Simulation summary

At the r2SCAN+rVV10 level, the reaction P=O + HCl → P(Cl)-OH of one molecule with one P=O bond in borophosphosilicate glass with a 3:2:14 molar ratio of boron to phosphorus to silicon (model composition Si28B6P4O75) (at one 1.45 Å bond picked as typical, with the attacked P bonded to O at 1.45, O at 1.57, O at 1.57 and O at 1.58 Å, and the double bond's O to 1 P, at the transition state) (remark: the glass is a bond-switching model) shows a q_Bader(attacked P) of 3.54 e, an atoms-in-molecules (AIM) charge of the double bond's oxygen of -1.37 e, a Bader charge of the chlorine from the molecule of -0.55 e and a Bader charge on the transferred H atom of 0.65 e.